According to ωB97X-D3(BJ), gaseous XeF2 (name: xenon difluoride) has a Hirshfeld charge on the Xe atom of 0.58 e and a Hirshfeld charge on each F atom of -0.29 e.